r2SCAN+rVV10 run on clean β2(2×4) reconstruction of GaAs(001), neutral S atom on As's site, cell cross-section 2.55 nm² parallel to the surface (remark: this method missed its lab check; the reference has a trapped carrier, so it depends on that one's depth) finished: ΔE_seg from atomic layer 7 to atomic layer 1 (top layer = 1), negative if favourable = -0.44 eV, segregation energy from the seventh atomic layer to the third atomic layer (a fourfold site) (negative if favourable) = -0.47 eV, segregation energy from the seventh atomic layer to the fifth atomic layer, negative if favourable = -0.25 eV